Relaxed structures from a DFT study of interstitial O near the interface of SiO2 on Si(001) (model 3)

They can include metastable forms and reference structures, such as a clean host or a free molecule. Learned potentials proposed many of the starting structures, and made any amorphous part.

A periodic cell (H6O70Si133, charge -2), relaxed in r2SCAN:
209
Lattice="10.8886 0 0 0 10.8886 0 0.5359 0.1607 30.0152" pbc="T T T"
O 2.823 8.192 0.175
O 8.32 2.707 0.279
Si 1.288 1.26 0.738
Si 4.389 4.071 0.682
Si 1.68 7.101 0.66
Si 3.939 9.311 0.67
Si 7.259 1.56 0.821
Si 7.455 7.366 0.813
Si 9.15 9.064 0.788
Si 9.428 3.758 0.918
Si 2.822 5.397 1.877
Si 2.837 0.03 1.999
Si 8.317 5.511 2.012
Si 0.097 8.193 2.008
Si 5.579 8.206 1.972
Si 5.671 2.748 2.093
Si 8.312 10.829 2.112
Si 0.049 2.583 2.211
Si 1.485 4.076 3.341
Si 4.215 6.761 3.281
Si 4.223 1.377 3.363
Si 6.968 4.162 3.426
Si 9.713 6.785 3.41
Si 1.454 9.567 3.372
Si 6.843 9.57 3.427
Si 9.623 1.248 3.55
Si 2.852 8.152 4.641
Si 2.854 2.741 4.703
Si 0.163 5.425 4.749
Si 5.546 5.473 4.731
Si 8.281 8.175 4.691
Si 5.534 0.038 4.78
Si 8.285 2.737 4.761
Si 0.142 10.841 4.834
Si 1.496 1.382 6.092
Si 6.912 1.4 6.118
Si 4.2 4.102 6.083
Si 9.671 4.075 6.099
Si 1.518 6.817 6.07
Si 6.923 6.834 6.068
Si 4.172 9.515 6.066
Si 9.624 9.496 6.12
Si 5.557 2.762 7.449
Si 2.858 5.466 7.446
Si 8.283 5.456 7.397
Si 11.015 8.149 7.431
Si 5.561 8.189 7.426
Si 2.833 10.89 7.422
Si 8.284 10.91 7.448
Si 0.133 2.724 7.456
Si 4.184 1.385 8.761
Si 9.645 1.38 8.823
Si 1.491 4.095 8.795
Si 6.933 4.128 8.791
Si 4.216 6.835 8.811
Si 9.639 6.796 8.765
Si 1.466 9.542 8.784
Si 6.903 9.56 8.793
Si 2.857 2.737 10.145
Si 10.992 5.443 10.118
Si 2.841 8.209 10.147
Si 8.284 8.172 10.103
Si 5.527 10.939 10.118
Si 8.278 2.772 10.16
Si 5.586 5.476 10.168
Si 11.018 10.9 10.164
Si 1.468 6.799 11.444
Si 1.518 1.372 11.515
Si 6.855 1.427 11.471
Si 4.223 4.094 11.509
Si 9.669 4.111 11.532
Si 6.95 6.851 11.52
Si 9.631 9.519 11.469
Si 4.178 9.614 11.51
Si 8.204 10.901 12.722
Si 2.836 5.463 12.802
Si 10.994 8.129 12.802
Si 5.566 8.268 12.811
Si 5.534 2.749 12.938
Si 11.055 2.732 12.851
Si 8.317 5.49 12.893
Si 2.849 10.947 12.96
Si 9.583 1.327 14.029
Si 4.164 6.912 14.085
Si 1.546 4.093 14.223
Si 6.937 4.144 14.239
Si 1.448 9.46 14.166
Si 6.884 9.65 14.196
Si 9.676 6.853 14.275
Si 4.197 1.42 14.418
Si 5.655 5.728 15.409
Si 10.849 10.771 15.384
Si 8.376 2.724 15.466
Si 8.261 8.293 15.499
Si 11.086 5.452 15.575
Si 2.894 8.231 15.555
Si 5.6 10.936 15.738
Si 3.03 3.01 15.775
O 0.984 0.954 16.094
Si 10.047 3.729 16.768
Si 4.22 4.686 16.842
Si 6.98 6.947 16.796
Si 7.294 1.275 16.946
Si 1.796 6.621 16.868
Si 9.352 9.795 16.907
Si 4.346 9.386 17.002
Si 0.761 2.067 17.25
O 2.282 2.651 17.251
O 2.997 5.639 17.408
O 8.361 0.115 17.456
H 3.421 10.246 17.822
O 5.05 4.134 18.137
H 9.517 4.13 18.088
O 6.924 2.266 18.217
O 1.027 7.224 18.178
O 9.948 9.014 18.23
O 11.186 1.246 18.576
Si 5.957 8.147 18.597
Si 6.344 3.608 18.94
Si 10.612 7.727 18.973
O 7.425 4.809 19.157
O 9.573 6.491 19.154
O 6.075 9.746 19.174
O 4.733 7.428 19.486
O 7.228 7.557 19.604
Si 8.082 6.2 19.746
Si 10.938 1.268 20.164
O 5.829 3.145 20.399
O 11.133 8.218 20.434
O 9.357 1.203 20.555
Si 5.74 10.315 20.644
O 4.744 0.712 20.665
O 0.687 2.642 20.693
O 0.742 10.838 20.828
O 3.283 2.836 21.07
Si 4.695 7.571 21.093
Si 4.769 2.239 21.206
O 1.716 4.943 21.412
O 8.23 5.955 21.358
Si 10.987 9.474 21.429
O 7.08 10.873 21.352
O 5.07 9.104 21.509
Si 1.832 3.321 21.592
O 3.176 7.235 21.563
Si 8.618 0.254 21.651
O 9.408 9.732 21.698
O 5.681 6.542 21.877
Si 2.426 6.053 22.346
Si 7.067 5.969 22.471
O 5.264 2.316 22.757
O 0.799 9.143 22.847
O 6.886 4.445 22.99
O 8.725 0.968 23.099
O 1.523 2.833 23.102
O 3.544 5.218 23.176
O 1.385 6.659 23.425
O 7.496 6.91 23.727
Si 6.096 3.273 23.758
H 1.866 3.316 23.86
Si 0.644 7.988 23.963
O 9.984 7.634 24.21
Si 8.107 1.098 24.574
O 7.099 2.357 24.634
Si 3.876 5.015 24.728
O 5.098 3.98 24.82
Si 8.608 7.14 24.868
O 7.318 10.617 24.968
O 2.556 4.301 25.354
O 4.189 6.443 25.404
O 1.28 8.488 25.354
O 9.342 1.386 25.582
O 8.831 5.714 25.617
O 5.545 8.72 25.8
H 2.797 10.471 25.793
O 8.099 8.274 25.924
Si 6.982 9.449 26.041
O 0.755 2.638 26.252
Si 2.136 9.331 26.438
Si 4.61 7.576 26.48
Si 10.16 2.163 26.728
Si 2.018 3.545 26.675
O 3.275 8.314 27.031
O 9.363 3.527 27.117
Si 9.021 5.116 27.104
O 3.193 2.617 27.27
O 5.373 4.131 27.485
O 6.962 10.159 27.499
O 1.146 9.897 27.591
O 1.671 4.696 27.741
O 5.432 6.802 27.651
O 5.396 1.422 27.769
O 10.237 5.969 27.775
O 10.366 1.099 27.933
O 7.655 5.347 27.925
Si 4.605 2.806 28.03
Si 6.073 5.416 28.2
Si 6.165 0.215 28.544
Si 11.059 10.683 28.621
Si 0.618 5.493 28.664
O 9.951 9.658 29.21
O 1.41 6.725 29.334
O 5.095 10.182 29.335
H 7.698 7.301 29.393
O 7.218 0.925 29.527
O 4.389 3.103 29.61
H 2.313 2.345 29.724
O 10.935 4.446 29.732
O 5.803 5.309 29.795
O 0.986 0.269 29.927

A periodic cell (H6O70Si133), relaxed in HSE06:
209
Lattice="10.8886 0 0 0 10.8886 0 0.5359 0.1607 30.0152" pbc="T T T"
O 2.826 8.182 0.204
O 8.322 2.711 0.302
Si 1.289 1.251 0.736
Si 4.388 4.102 0.678
Si 1.677 7.093 0.663
Si 3.939 9.306 0.678
Si 7.252 1.569 0.82
Si 7.465 7.369 0.816
Si 9.156 9.085 0.782
Si 9.445 3.758 0.904
Si 2.826 5.407 1.9
Si 2.829 0.02 2.01
Si 8.329 5.512 2.013
Si 0.099 8.198 2.009
Si 5.587 8.2 1.98
Si 5.669 2.765 2.091
Si 8.306 10.837 2.119
Si 0.056 2.582 2.214
Si 1.489 4.072 3.349
Si 4.228 6.76 3.296
Si 4.225 1.379 3.358
Si 6.978 4.161 3.426
Si 9.72 6.785 3.41
Si 1.456 9.561 3.382
Si 6.846 9.563 3.431
Si 9.63 1.249 3.551
Si 2.859 2.735 4.715
Si 5.56 5.468 4.747
Si 2.856 8.149 4.657
Si 8.283 8.167 4.706
Si 5.535 0.038 4.782
Si 8.292 2.733 4.772
Si 0.167 5.424 4.757
Si 0.145 10.838 4.844
Si 1.502 1.376 6.103
Si 6.915 1.393 6.12
Si 4.209 4.095 6.089
Si 9.678 4.072 6.107
Si 1.522 6.811 6.077
Si 6.93 6.827 6.09
Si 4.175 9.517 6.072
Si 9.628 9.492 6.127
Si 8.296 5.446 7.423
Si 11.02 8.143 7.438
Si 5.559 8.188 7.437
Si 2.838 10.885 7.44
Si 0.137 2.717 7.467
Si 5.564 2.751 7.457
Si 2.863 5.459 7.452
Si 8.285 10.902 7.454
Si 4.196 1.377 8.773
Si 9.649 1.366 8.825
Si 1.502 4.085 8.799
Si 6.941 4.106 8.802
Si 4.218 6.826 8.817
Si 9.663 6.786 8.782
Si 1.468 9.53 8.791
Si 6.906 9.555 8.8
Si 11.019 5.43 10.136
Si 8.286 8.159 10.097
Si 5.54 10.937 10.135
Si 2.868 2.731 10.15
Si 8.286 2.747 10.171
Si 5.591 5.463 10.162
Si 2.835 8.193 10.156
Si 11.016 10.884 10.164
Si 1.514 1.365 11.498
Si 6.867 1.417 11.507
Si 4.234 4.094 11.511
Si 9.674 4.098 11.523
Si 1.489 6.781 11.485
Si 6.959 6.829 11.506
Si 9.618 9.502 11.464
Si 4.178 9.602 11.496
Si 11.059 2.725 12.835
Si 2.884 5.455 12.848
Si 10.958 8.1 12.796
Si 5.572 8.24 12.773
Si 8.211 10.87 12.752
Si 5.549 2.775 12.95
Si 8.319 5.468 12.883
Si 2.845 10.938 12.925
Si 9.599 1.322 14.022
Si 4.255 6.899 14.131
Si 1.424 9.45 14.096
Si 1.551 4.073 14.21
Si 6.871 9.578 14.184
Si 6.963 4.159 14.28
Si 9.66 6.806 14.287
Si 4.189 1.426 14.359
Si 10.873 10.765 15.351
Si 8.378 2.687 15.468
Si 5.721 5.742 15.545
Si 2.821 8.186 15.467
Si 8.254 8.255 15.528
Si 11.09 5.41 15.57
Si 5.58 10.927 15.646
Si 3.029 2.984 15.742
O 1.045 0.884 16.088
Si 10.098 3.647 16.737
Si 4.21 4.641 16.838
Si 1.798 6.589 16.845
Si 4.008 9.635 16.846
Si 7.266 1.192 16.884
Si 9.378 9.781 16.852
Si 6.86 7.174 17.038
Si 0.805 2.01 17.225
O 2.317 2.612 17.225
O 3.011 5.629 17.38
O 8.338 10.94 17.388
H 3.088 10.562 17.559
H 9.645 4.006 18.092
O 5.022 4.056 18.121
O 1.106 7.279 18.144
O 6.782 2.078 18.166
O 9.969 8.998 18.161
Si 5.365 8.521 18.342
O 11.183 1.235 18.549
Si 7.997 6.112 18.782
O 9.606 6.406 18.752
Si 6.321 3.463 18.863
O 7.536 4.551 18.9
Si 10.615 7.684 18.867
O 6 9.789 19.188
O 4.724 7.514 19.473
Si 10.941 1.208 20.142
O 7.482 6.941 20.134
O 5.87 3.123 20.362
O 10.986 8.097 20.383
O 9.362 1.177 20.541
O 4.708 0.756 20.704
O 0.73 2.547 20.699
Si 5.689 10.361 20.677
O 0.7 10.716 20.711
O 3.307 2.917 21.031
Si 4.615 7.622 21.092
Si 4.772 2.295 21.206
O 8.119 6.273 21.25
O 7.064 10.874 21.321
O 1.651 4.915 21.425
Si 10.914 9.388 21.356
O 3.099 7.215 21.492
O 4.981 9.152 21.501
Si 8.607 0.236 21.634
Si 1.837 3.298 21.589
O 9.353 9.695 21.645
O 5.584 6.624 21.912
Si 2.373 6.042 22.331
Si 6.991 6.086 22.455
O 5.276 2.416 22.741
O 6.942 4.521 22.85
O 0.756 9.09 22.758
O 8.721 0.926 23.083
O 1.58 2.775 23.091
O 3.512 5.239 23.154
O 1.353 6.656 23.417
Si 6.159 3.378 23.692
O 7.465 6.946 23.736
H 1.936 3.246 23.848
Si 0.615 7.994 23.933
O 9.959 7.651 24.193
Si 8.105 1.14 24.55
O 7.165 2.453 24.541
Si 3.893 5.059 24.699
O 5.208 4.14 24.752
Si 8.586 7.192 24.873
O 7.257 10.708 24.982
O 2.64 4.253 25.341
O 1.264 8.546 25.292
O 4.139 6.5 25.365
O 9.338 1.418 25.554
O 8.809 5.779 25.639
O 5.526 8.756 25.789
H 2.761 10.528 25.774
O 8.083 8.357 25.888
Si 6.948 9.509 26.029
O 0.745 2.669 26.221
Si 2.106 9.374 26.399
Si 4.576 7.614 26.452
Si 10.153 2.195 26.7
Si 2.011 3.563 26.657
O 3.245 8.36 26.995
O 9.354 3.558 27.09
Si 8.988 5.141 27.108
O 3.135 2.628 27.334
O 5.312 4.141 27.48
O 6.927 10.19 27.499
O 5.387 6.813 27.613
O 1.106 9.91 27.558
O 1.626 4.752 27.665
O 5.356 1.439 27.802
O 10.181 5.983 27.831
O 10.356 1.127 27.905
O 7.604 5.344 27.905
Si 4.563 2.82 28.054
Si 6.024 5.431 28.171
Si 6.141 0.235 28.554
Si 11.045 10.712 28.592
Si 0.599 5.496 28.653
O 9.945 9.694 29.217
O 1.404 6.703 29.354
H 7.714 7.29 29.4
O 5.096 10.191 29.363
O 7.2 0.939 29.538
O 4.377 3.126 29.635
O 10.963 4.42 29.722
H 2.355 2.354 29.767
O 5.766 5.342 29.772
O 0.987 0.295 29.892

A periodic cell (H6O70Si133, charge -1, net moment 1 μB), relaxed in HSE06:
209
Lattice="10.8886 0 0 0 10.8886 0 0.5359 0.1607 30.0152" pbc="T T T"
O 2.787 8.225 0.206
O 8.287 2.755 0.309
Si 1.629 7.141 0.643
Si 3.916 9.346 0.647
Si 1.276 1.298 0.729
Si 4.405 4.161 0.721
Si 7.208 1.624 0.831
Si 7.454 7.418 0.793
Si 9.135 9.155 0.766
Si 9.42 3.816 0.853
Si 2.814 5.471 1.893
Si 2.814 0.055 2.001
Si 8.314 5.558 1.998
Si 5.569 8.241 1.957
Si 0.071 8.25 2.005
Si 5.653 2.807 2.138
Si 8.28 10.888 2.119
Si 10.922 2.642 2.183
Si 1.483 4.109 3.331
Si 4.217 6.809 3.295
Si 4.208 1.399 3.368
Si 6.978 4.209 3.439
Si 9.707 6.819 3.402
Si 1.444 9.597 3.378
Si 6.832 9.591 3.422
Si 9.62 1.3 3.535
Si 2.839 2.76 4.711
Si 0.157 5.451 4.746
Si 5.546 5.505 4.749
Si 2.843 8.184 4.661
Si 8.266 8.191 4.702
Si 5.522 0.055 4.785
Si 8.284 2.766 4.777
Si 0.129 10.877 4.833
Si 1.492 1.397 6.106
Si 6.908 1.409 6.117
Si 4.2 4.113 6.084
Si 9.678 4.096 6.11
Si 1.514 6.829 6.073
Si 6.922 6.849 6.099
Si 4.168 9.536 6.084
Si 9.618 9.514 6.116
Si 8.289 5.458 7.43
Si 5.55 8.201 7.45
Si 11.007 8.156 7.432
Si 2.828 10.901 7.447
Si 11.017 2.731 7.474
Si 5.551 2.76 7.454
Si 2.852 5.47 7.451
Si 8.274 10.911 7.453
Si 4.194 1.383 8.783
Si 9.643 1.366 8.825
Si 1.5 4.09 8.807
Si 6.936 4.1 8.801
Si 4.212 6.824 8.821
Si 9.659 6.795 8.789
Si 1.461 9.53 8.79
Si 6.905 9.56 8.811
Si 11.014 5.43 10.145
Si 8.279 8.157 10.112
Si 5.538 10.937 10.149
Si 2.862 2.73 10.162
Si 8.276 2.733 10.176
Si 5.586 5.452 10.16
Si 2.826 8.187 10.157
Si 11.005 10.876 10.165
Si 1.506 1.347 11.498
Si 6.875 1.396 11.534
Si 4.242 4.082 11.522
Si 9.664 4.084 11.521
Si 1.492 6.772 11.497
Si 6.953 6.806 11.51
Si 9.62 9.493 11.481
Si 4.177 9.584 11.498
Si 11.042 2.7 12.829
Si 10.956 8.082 12.812
Si 5.56 8.207 12.777
Si 8.213 10.839 12.793
Si 2.897 5.445 12.859
Si 8.309 5.44 12.891
Si 2.838 10.913 12.921
Si 5.556 2.761 12.968
Si 9.598 1.309 14.056
Si 1.431 9.426 14.111
Si 1.551 4.041 14.179
Si 4.263 6.88 14.171
Si 6.872 9.502 14.205
Si 4.194 1.382 14.35
Si 6.961 4.145 14.318
Si 9.655 6.772 14.29
Si 10.875 10.73 15.366
Si 8.364 2.661 15.513
Si 11.095 5.367 15.54
Si 2.815 8.161 15.503
Si 5.741 5.741 15.604
Si 8.234 8.16 15.579
Si 5.564 10.853 15.633
Si 3.031 2.955 15.699
O 1.051 0.805 16.15
Si 10.121 3.617 16.733
Si 4.199 4.6 16.814
Si 1.779 6.535 16.844
Si 9.376 9.711 16.84
Si 7.243 1.1 16.866
Si 4.021 9.583 16.898
Si 0.827 1.989 17.23
O 2.337 2.59 17.187
Si 6.897 7.095 17.185
O 3 5.581 17.372
O 8.338 10.872 17.368
H 3.115 10.529 17.602
O 4.978 3.944 18.076
H 9.777 4.015 18.108
O 1.052 7.17 18.148
O 9.97 8.938 18.149
O 6.668 1.901 18.157
Si 5.417 8.498 18.4
O 0.333 1.302 18.596
O 7.554 4.338 18.658
Si 6.282 3.333 18.797
O 9.537 6.385 18.852
Si 10.588 7.63 18.89
Si 7.973 5.897 18.962
O 6.035 9.791 19.214
O 4.875 7.475 19.564
Si 10.944 1.248 20.184
O 5.861 3.096 20.319
O 11.009 8.091 20.373
O 9.356 1.203 20.528
O 7.618 6.072 20.52
O 4.674 0.767 20.664
Si 5.689 10.402 20.688
O 0.69 10.734 20.706
O 0.706 2.581 20.791
O 3.29 2.951 20.957
Si 4.739 2.304 21.179
Si 4.695 7.647 21.182
Si 10.898 9.395 21.331
O 7.052 10.953 21.322
O 1.681 4.948 21.519
O 3.176 7.217 21.515
O 4.981 9.208 21.523
O 9.318 9.68 21.529
Si 8.612 0.244 21.623
Si 1.863 3.326 21.631
O 5.717 6.747 22.041
Si 7.122 5.938 22.058
Si 2.443 6.078 22.401
O 6.9 4.42 22.572
O 5.198 2.424 22.72
O 0.727 9.115 22.728
O 8.244 6.567 23.003
O 8.815 0.874 23.073
O 1.713 2.769 23.131
O 3.6 5.289 23.199
O 1.461 6.746 23.478
Si 6.193 3.372 23.589
H 2.106 3.234 23.874
Si 0.705 8.088 23.975
O 7.21 2.429 24.392
O 10.116 7.702 24.401
Si 8.154 1.112 24.536
Si 8.63 7.095 24.494
O 5.362 4.209 24.698
Si 4.032 5.115 24.74
O 7.552 8.187 24.869
O 7.376 10.7 25.023
O 1.446 8.785 25.204
O 2.785 4.274 25.37
O 4.264 6.534 25.443
O 9.396 1.512 25.492
O 8.716 5.787 25.486
H 2.945 10.636 26.02
O 5.541 8.851 26.064
Si 7.128 9.405 26.058
O 0.751 2.8 26.176
Si 2.189 9.462 26.465
Si 4.605 7.671 26.569
Si 10.164 2.294 26.652
Si 2.015 3.671 26.652
O 8.368 8.681 26.893
O 9.339 3.645 27.03
Si 8.94 5.229 26.978
O 3.197 8.327 27.062
O 3.042 2.723 27.444
O 6.904 10.425 27.436
O 5.252 4.203 27.522
O 1.599 4.898 27.602
O 1.092 9.957 27.562
O 10.134 6.066 27.721
O 7.574 5.399 27.821
O 5.307 6.842 27.786
O 10.389 1.231 27.871
O 5.245 1.523 27.869
Si 4.491 2.901 28.117
Si 6.022 5.466 28.205
Si 6.095 0.307 28.523
Si 0.526 5.589 28.579
Si 11.03 10.793 28.561
O 9.924 9.803 29.227
O 5.065 10.224 29.346
O 1.313 6.769 29.36
H 7.724 7.324 29.378
O 7.089 1.018 29.595
O 10.887 4.492 29.641
O 4.327 3.218 29.701
H 2.352 2.42 29.79
O 5.878 5.319 29.827
O 0.978 0.359 29.874

A periodic cell (H6O70Si133, charge -2), relaxed in HSE06:
209
Lattice="10.8886 0 0 0 10.8886 0 0.5359 0.1607 30.0152" pbc="T T T"
O 2.814 8.192 0.215
O 8.294 2.717 0.301
Si 1.658 7.1 0.629
Si 3.943 9.325 0.619
Si 1.292 1.308 0.715
Si 4.431 4.073 0.675
Si 9.16 9.131 0.748
Si 7.229 1.558 0.789
Si 9.415 3.792 0.835
Si 7.467 7.402 0.772
Si 2.835 5.406 1.857
Si 5.584 8.218 1.946
Si 2.823 0.033 1.974
Si 8.313 5.535 1.981
Si 0.093 8.215 1.989
Si 5.679 2.75 2.115
Si 8.301 10.852 2.115
Si 10.92 2.625 2.176
Si 1.489 4.086 3.321
Si 4.229 6.766 3.265
Si 4.215 1.37 3.353
Si 6.984 4.174 3.419
Si 9.712 6.794 3.386
Si 1.458 9.574 3.359
Si 6.843 9.565 3.416
Si 9.629 1.276 3.53
Si 2.856 8.153 4.637
Si 2.848 2.737 4.699
Si 0.164 5.432 4.736
Si 5.555 5.475 4.733
Si 8.276 8.167 4.696
Si 5.529 0.031 4.777
Si 8.293 2.744 4.77
Si 0.143 10.852 4.822
Si 1.5 1.376 6.099
Si 6.912 1.392 6.11
Si 4.204 4.094 6.076
Si 9.685 4.077 6.103
Si 1.521 6.814 6.063
Si 6.928 6.824 6.089
Si 4.174 9.509 6.071
Si 9.627 9.496 6.11
Si 8.297 5.44 7.426
Si 2.857 5.455 7.444
Si 11.016 8.142 7.428
Si 5.557 8.18 7.443
Si 2.837 10.88 7.44
Si 8.281 10.896 7.448
Si 0.136 2.714 7.469
Si 5.556 2.745 7.45
Si 4.198 1.369 8.779
Si 9.646 1.355 8.825
Si 1.503 4.08 8.805
Si 6.94 4.089 8.802
Si 4.215 6.812 8.82
Si 9.664 6.783 8.787
Si 1.466 9.518 8.791
Si 6.908 9.547 8.806
Si 11.019 5.422 10.148
Si 8.283 8.147 10.11
Si 5.542 10.927 10.149
Si 2.867 2.72 10.159
Si 8.279 2.724 10.181
Si 5.59 5.444 10.164
Si 2.83 8.178 10.162
Si 11.009 10.867 10.166
Si 1.51 1.344 11.5
Si 6.873 1.391 11.54
Si 4.241 4.076 11.525
Si 9.665 4.082 11.527
Si 1.492 6.768 11.507
Si 6.954 6.805 11.515
Si 9.618 9.488 11.483
Si 4.18 9.579 11.504
Si 11.047 2.699 12.833
Si 10.953 8.083 12.822
Si 5.565 8.208 12.789
Si 8.21 10.832 12.798
Si 2.902 5.443 12.869
Si 8.31 5.442 12.9
Si 2.841 10.913 12.928
Si 5.554 2.76 12.978
Si 9.598 1.308 14.052
Si 1.429 9.43 14.12
Si 1.551 4.044 14.191
Si 4.271 6.879 14.183
Si 6.871 9.506 14.227
Si 6.956 4.154 14.327
Si 9.645 6.782 14.307
Si 4.191 1.385 14.366
Si 10.869 10.737 15.374
Si 8.365 2.663 15.504
Si 11.092 5.377 15.547
Si 2.817 8.164 15.506
Si 5.752 5.756 15.631
Si 8.22 8.162 15.613
Si 3.027 2.96 15.721
Si 5.562 10.862 15.658
O 1.033 0.831 16.15
Si 10.105 3.634 16.736
Si 4.205 4.609 16.83
Si 7.247 1.123 16.883
Si 1.777 6.544 16.855
Si 4.01 9.587 16.91
Si 9.374 9.722 16.856
Si 0.806 2.003 17.246
O 2.32 2.599 17.202
Si 6.89 7.111 17.245
O 2.998 5.587 17.374
O 8.336 10.888 17.375
H 3.084 10.542 17.576
O 4.998 3.97 18.088
H 9.72 4.04 18.095
O 1.052 7.187 18.149
O 6.709 1.96 18.161
O 9.981 8.957 18.157
Si 5.38 8.511 18.445
O 11.175 1.314 18.596
Si 6.295 3.371 18.841
O 7.553 4.399 18.762
O 9.546 6.413 18.875
Si 10.599 7.655 18.917
Si 7.978 5.957 19.074
O 5.982 9.825 19.228
O 4.832 7.494 19.598
Si 10.927 1.276 20.2
O 5.843 3.095 20.336
O 11.043 8.131 20.381
O 9.347 1.236 20.569
O 7.665 6.205 20.616
O 4.649 0.789 20.711
Si 5.662 10.421 20.723
O 0.694 10.771 20.705
O 0.71 2.619 20.757
O 3.283 2.986 20.998
Si 4.728 2.328 21.224
Si 4.665 7.66 21.234
O 7.044 10.97 21.302
Si 10.91 9.432 21.351
O 1.648 4.991 21.483
O 4.949 9.228 21.541
O 9.325 9.703 21.506
Si 8.596 0.249 21.649
Si 1.84 3.376 21.629
O 3.132 7.26 21.555
O 5.678 6.748 22.063
Si 7.158 6.053 22.188
Si 2.354 6.126 22.414
O 6.903 4.476 22.538
O 5.217 2.463 22.749
O 0.745 9.177 22.743
O 8.771 0.853 23.107
O 1.644 2.826 23.125
O 3.492 5.314 23.22
O 8.201 6.635 23.194
O 1.31 6.766 23.445
Si 6.223 3.45 23.579
H 2.044 3.27 23.877
Si 0.599 8.133 23.987
O 7.224 8.519 24.339
O 7.251 2.529 24.389
O 9.994 7.917 24.387
Si 8.136 1.175 24.569
O 5.356 4.281 24.668
Si 3.995 5.129 24.733
Si 8.437 7.462 24.751
O 1.451 8.736 25.21
O 7.302 10.87 25.176
O 2.8 4.233 25.389
O 9.433 1.566 25.462
O 8.627 5.904 25.509
O 4.177 6.537 25.459
Si 7.098 9.323 25.868
H 2.961 10.587 26.009
O 5.481 8.831 26.084
O 0.805 2.749 26.229
O 8.301 8.275 26.32
Si 2.181 9.431 26.46
Si 10.172 2.332 26.645
Si 4.568 7.65 26.589
Si 2.081 3.606 26.683
Si 8.948 5.305 26.939
O 9.383 3.707 26.986
O 3.164 8.304 27.121
O 3.148 2.649 27.421
O 5.369 4.113 27.508
O 1.079 9.984 27.535
O 7.025 10.149 27.483
O 1.671 4.809 27.674
O 10.203 6.073 27.692
O 5.383 1.413 27.779
O 5.29 6.765 27.767
O 10.343 1.25 27.874
O 7.637 5.397 27.907
Si 4.62 2.787 28.061
Si 6.066 5.423 28.188
Si 6.204 0.165 28.449
Si 11.023 10.818 28.531
Si 0.557 5.554 28.562
O 9.948 9.809 29.228
O 5.098 10.193 29.328
O 1.341 6.734 29.358
H 7.726 7.316 29.359
O 7.158 0.92 29.555
O 10.883 4.482 29.641
O 4.453 3.073 29.662
O 0.996 0.401 29.832
H 2.4 2.467 29.829
O 5.867 5.279 29.816
